Computed values

D022 NbAl$_3$ by MACE-MPA-0 (machine-learned potential) → formation energy per atom -0.44 eV/atom
SnCO$_4$ in C2, no. 5 by DFT-LDA → formation energy per atom -1.38 eV/atom
Ti$_3$InN$_4$ in Pm-3m, no. 221 by DFT-LDA → formation energy per atom -1.35 eV/atom
Zr$_3$Cu in Pm-3m, no. 221 by PW91 (remark: doubtful: it includes the strain energy of another functional's geometry) → formation energy per atom 0.02 eV/atom
D019 Ti$_3$Sn by DFT-LDA → formation energy per atom -0.36 eV/atom
HfSiC2 in P63mc by optB86b-vdW → formation energy per atom -0.07 eV/atom
Pd$_5$B in I4/mmm, no. 139 by DFT (PBE) → formation energy per atom -0.08 eV/atom
Ag$_4$GeCS$_6$ in Cm, no. 8 by DFT (PBE) → formation energy per atom -0.02 eV/atom